Formula  Space group  Functional  cv at 298 K [kJ/(kg K)]
DyTiO3Cl  C2/m  r2SCAN  0.405